DFT results

Ga2Se3 monolayer in the α-In2Se3 structural family, at -4% biaxial strain, in a form with sixfold metals and the middle anion off-centre, on the polar form's lattice
functional: LDA
remark: not checked against measurements; the gap closes away from the polar form, so it's sensitive to the k-mesh
E − E_polar: 33.94 meV per 5-atom cell

GaInS2Se monolayer of the α-In2Se3 structure type, stacked S-Ga-Se-In-S upward from the bottom, also polar but AbBaC-stacked, fixed at the polar form's lattice parameter, the polar form having its fourfold metal underneath
functional: PBEsol
remark: not checked against measurements
E − E_polar: -0.35 meV per 5-atom cell

α-In2Se3-type In2SSe2 QL, atomic order Se-In-S-In-Se (bottom first), in a form with sixfold metals and the middle anion off-centre, on the polar form's lattice
functional: r2SCAN
remark: not checked against measurements
E − E_polar: 96.80 meV per 5-atom cell

In2Se2Te quintuple layer of α-In2Se3 type (Te-In-Se-In-Se from the top), reversed polarity (4-fold metal at top), cell clamped to the polar one (4-fold metal at bottom)
functional: PBEsol
remark: not checked against measurements; the gap closes away from the polar form, so it's sensitive to the k-mesh
E − E_polar: 3.10 meV per 5-atom cell

an α-In2Se3-type monolayer of Al2SeTe2 (Se-Al-Te-Al-Te from the bottom), the polar form is the one with its fourfold metal below, in a form with sixfold metals and the middle anion centred (AbCaB), on its own relaxed lattice
functional: PBEsol
remark: not checked against measurements; rough, as the gap is nearly or fully closed; the gap closes away from the polar form, so it's sensitive to the k-mesh
E − E_polar: -16.03 meV per 5-atom cell